orthorhombic Ru2ZnSi in Cmcm / DFT-r2SCAN / mean Bader effective charge QB of Ru -0.56 e / mean Bader effective charge QB of Zn 0.43 e / mean Bader effective charge QB of Si 0.70 e
tetragonal Ni8Pd in I4/mmm / DFT-r2SCAN / mean Bader effective charge QB of Ni 0.05 e / mean Bader effective charge QB of Pd -0.40 e
monoclinic Ti4W2Al3C3 in C2/c / DFT-r2SCAN / mean Bader effective charge QB of Ti 1.43 e / mean Bader effective charge QB of W 0.14 e / mean Bader effective charge QB of Al -0.16 e / mean Bader effective charge QB of C -1.84 e
triclinic Li2CaThCl8 in P-1 / r²SCAN+rVV10 / mean Bader effective charge QB of Li 0.90 e / mean Bader effective charge QB of Ca 1.61 e / mean Bader effective charge QB of Th 2.63 e / mean Bader effective charge QB of Cl -0.76 e
ScNb2Ru3 in P4/mmm / DFT-r2SCAN / mean Bader effective charge QB of Sc 1.53 e / mean Bader effective charge QB of Nb 1.18 e / mean Bader effective charge QB of Ru -1.29 e
monoclinic La6As2P3Te in C2/m / r²SCAN+rVV10 / mean Bader effective charge QB of La 1.67 e / mean Bader effective charge QB of As -1.70 e / mean Bader effective charge QB of P -1.77 e / mean Bader effective charge QB of Te -1.29 e
SrZrTeO6 in P-31c / DFT-r2SCAN / mean Bader effective charge QB of Sr 1.71 e / mean Bader effective charge QB of Zr 2.68 e / mean Bader effective charge QB of Te 3.44 e / mean Bader effective charge QB of O -1.30 e
tetragonal BaSr2Eu2Cl10 in I4/mmm / r²SCAN+rVV10 / mean Bader effective charge QB of Ba 1.61 e / mean Bader effective charge QB of Sr 1.65 e / mean Bader effective charge QB of Eu 1.62 e / mean Bader effective charge QB of Cl -0.82 e